Computed values

[r²SCAN] wurtzite ZnO with 25% Ca on the cation sublattice, (0001) growth plane, +3% biaxial strain, disorder represented by a single quasi-random Zn36Ca12O48 supercell (remark: not checked against measurements): static relative permittivity εr normal to c at constant strain = 9.25, static relative permittivity εr along c at constant strain = 11.52